Simulation summary

C2N2S in Pbca, orthorhombic, +2% biaxial strain in the (100) plane | HSE06+D3(BJ) | effective mass of electrons 1.61 m_0
CaTa2O6 in C2/m | v2-sregTM | effective mass of electrons 1.23 m_0
MgHgZn2TeSe3 in Cm, +1.5% biaxial strain in the (001) plane | DFT-PBEsol | effective mass of electrons 0.08 m_0
carbon dioxide-III in Cmce, orthorhombic | DFT (LDA) | effective mass of electrons 1.65 m_0
CaIrO3-type magnesium metagermanate, -1% biaxial strain in the (001) plane | DFT-PBEsol | effective mass of electrons 0.29 m_0
C5H5NO3S in P21/c, at 6 GPa | r²SCAN+rVV10 | effective mass of electrons 1.58 m_0
AgCNS in C2/c | DFT-PBEsol (remark: doubtful: it relaxed to a cell whose proportions differ from the given one's by over 8%) | effective mass of electrons 0.56 m_0
Ta2Co2AlP in I-42d, tetragonal | DFT-r2SCAN (remark: doubtful) | effective mass of electrons 1.14 m_0
C12H8AuN5O3 in C2, monoclinic | rVV10 | effective mass of electrons 3.87 m_0
magnesium metaphosphate in P-31m, trigonal | DFT-r2SCAN | effective mass of electrons 0.46 m_0
LiBSe2 in I-42d, tetragonal, -1% uniaxial strain along [001] | DFT-r2SCAN | effective mass of electrons 0.40 m_0
beta-oxygen, +2% biaxial strain in the (0001) plane, other dimensions held | HSEsol | effective mass of electrons 2.75 m_0
LiAg2NbSe4 in P-42m, tetragonal | DFT-HSE06 | effective mass of electrons 1.16 m_0
C2H6Hg in P21/c, monoclinic, at 1 GPa | HLE17 | effective mass of electrons 0.84 m_0
lead metaantimonate in P-31m, trigonal, -3% biaxial strain in the (0001) plane | LAK | effective mass of electrons 0.39 m_0
AuBiO2 in P63/mmc | DFT-PBEsol | effective mass of electrons 0.43 m_0